Simulation summary

L21 ScCu$_2$In | DFT-PBEsol | B$_0$: 111 GPa